Task: estimate the DFT-r2SCAN result for the point defect La_C in 4H-silicon carbide (space group P63mc) (4H phase, off-center La_C(h) in the +3 charge state).
Answer: La off-centering distance d_off 0.90 Å